DFT results

With ωB97M-V/SMD//B3LYP-D4, we obtain for the first transition state (TS1) in the aqueous reaction of F⁻ with Ge(OH)3-OGe(OH)3 (GeO2 model cluster, Ge-O scission) (2 further explicit waters, etchant at 1 mol/L, associative path; at this point: Ge-F forms) a Wiberg index of the scissile Ge–O bond to the leaving group of 0.72, a net atomic charge of the germanium centre from intrinsic atomic orbitals of 1.75 e, an IAO charge q(O) of the leaving atom of -0.95 e and a forming-bond Ge–F Wiberg index of 0.17.